Computed values

Cl diffusion along the Σ17 (410)[001] symmetric tilt grain boundary in fcc Cu; RPBE (remark: the same calculation in r2SCAN missed its lab check; may depend on the cell's width); migration barrier of the Cl interstitial or interstitialcy (along [001]): 0.62 eV
Cl diffusion along the coincidence interface of Ir(111) with N-terminated wurtzite AlN(000-1), 4:3 coincidence cell, rotation angle 30°, AlN strained by 1% and 1%; DFT (r2SCAN) (remark: this method missed its lab check; an idealized interface); migration barrier of the Cl interstitial or interstitialcy (along [-101]): 1.49 eV; migration barrier of the Cl interstitial or interstitialcy (along [1-21]): 1.49 eV
chlorine diffusion along the CSL heterointerface of Cu(111) and Al-terminated α-phase Al₂O₃(0001), 13:4 coincidence cell, rotation angle 13.9°, Al₂O₃ strained by -4.2% and -4.2%; DFT (r2SCAN) (remark: this method missed its lab check; an idealized interface; metastable, as the host can rebuild around the defect; the cell's two interfaces act on each other across the thin layer); migration barrier of the Cl interstitial or interstitialcy (along [-101]): 0.85 eV; migration barrier of the Cl interstitial or interstitialcy (along [1-21]): 0.85 eV